crystal	symmetry	system	functional	result
W$_{2}$MoSe$_{4}$Te$_{2}$	Cm	-	r2SCAN+D3(BJ)	formation energy -0.48 eV/atom
NaCl-type CdSe	-	substitutional bromine impurity at the selenium site, 1 in 16	BEEF-vdW	substitution energy -0.95 eV